Formula, Space group, System, Theory, Volume [Å³ per atom]
orthorhombic VCsTe3, C222_1, -, r2SCAN, 35.3
Cs2TeO3, P321, -, PBEsol, 25.9
SrBi2O4, C2/m, -, HSE06+D3(BJ), 17.2
K2SeS, P63mc, +3% biaxial strain in the (0001) plane, LDA, 29.7
monoclinic InAl3S4Se2, Cm, -, PBEsol, 25.5
monoclinic Ba2SiTe4, P2_1/m, -, HSE06, 38.1
cubic CdPt4Ba, F-43m, -1% biaxial strain in the (001) plane, PET-MAD-S 1.6 (machine-learned potential), 19.4
orthorhombic GaAu2MgCa, F222, -, MS1, 21.0
hexagonal Mo2GeN, P6_3/mmc, -, TM, 12.7
GeSiO4, Cmmm, at 4 GPa, PET-OMAD-S (machine-learned potential), 8.5
trigonal GaRbSbH, P3m1, -, PBEsol, 25.6
Na5InO4, C2/m, -, HSE06, 15.5
TiMo2TaSi4, Pmm2, +1.5% uniaxial strain along [010], r2SCAN, 14.9
rhombohedral HgK4Sb2, R-3m, -, PET-OMAD-S+D3(BJ) (machine-learned potential), 40.0
tetragonal PtRh2LaB, P4/mmm, -, r²SCAN+rVV10, 15.7
Pd2CuAgSn8, I4/mmm, -, MACE-MPA-0 (machine-learned potential), 24.3